Simulation summary

wurtzite GaN (P6<sub>3</sub>mc), defect pair of a vacancy on the gallium sublattice and sulfur incorporated on the nitrogen sublattice, charge 0, spin 1, about C1 symmetry, nucleus: Ga with 4 N at 1.92 to 1.95 Å, 1.93 Å from the atom with the most spin by DD-PBE0 on HSE06 geometries => ⁶⁹Ga quadrupolar coupling constant C<sub>Q</sub> 12.1 MHz, Voronoi atomic spin population ρ -0.003 electrons